First-principles data

ZrTi2Te4 [C2/m, No. 12]
functional: r2SCAN+rVV10
distance between the nearest titanium and tellurium atoms: 2.74 Å
distance between the nearest zirconium and tellurium atoms: 2.89 Å